{"compound": "initially clean Ru(0001) with 11.9 O atoms added per nm²", "system": "recoil ejection of O from the surface, outermost O atom with 3 O-Ru bonds to the surface, 5.392 eV recoil along the outward surface normal, 0.76 nm² cell, 0 K, single trajectory", "method": "r2SCAN molecular dynamics", "highest force resisting the escape of O from the surface [eV/Å]": 5.09, "outward z-displacement of O at max. force [Å]": 0.62, "polar angle of the outgoing velocity as the O comes free [degrees]": 3, "in-plane kinetic energy of O on leaving the surface [eV]": 0.00, "kinetic energy in the slab upon escape of the oxygen atom [eV]": 0.13, "maximum displacement magnitude among slab atoms when the O recoil has just cleared the surface [Å]": 0.16}